zinc atom replacing molybdenum in a free-standing 2H-MoSe$_{2}$ monolayer
functional: rev-vdW-DF2
remark: such values missed their lab check
(+/0) charge transition level above the VBM: 0.01 eV
(+/0) charge transition level below the CBM: 1.48 eV
vacuum-referenced (+1/0) charge transition level: -5.52 eV
(0/-) charge transition level above the VBM: 0.77 eV
(0/-) charge transition level below the CBM: 0.73 eV
vacuum-referenced (0/-1) charge transition level: -4.77 eV

2H-WS2 (P63/mmc), Bi on W's site
functional: G₀W₀@r²SCAN + r²SCAN+rVV10 relaxation energies
remark: not converged with the cell's size; spin-orbit coupling matters here, and is left out; a charge may not be stable; a lower state may be missing; not checked against measurements
(-/2-) charge transition level above the VBM: 1.28 eV

HfSiO4 (I41/amd), S on O's site
functional: r²SCAN with HSE06 band edges
remark: an unsure finite-size correction; the host's gap may be too narrow
(4+/2+) charge transition level above the VBM: 1.25 eV
(4+/2+) charge transition level below the CBM: 6.00 eV

inverse spinel dizinc stannate (P4$_{1}$22, No. 91), interstitial sodium
functional: HSE06 + a hydrogenic model with r²SCAN's band mass
remark: a lower state may be missing; the host's gap may be too narrow; this method missed its lab check
(+/0) charge transition level above the VBM: 3.30 eV
(+/0) charge transition level below the CBM: 0.03 eV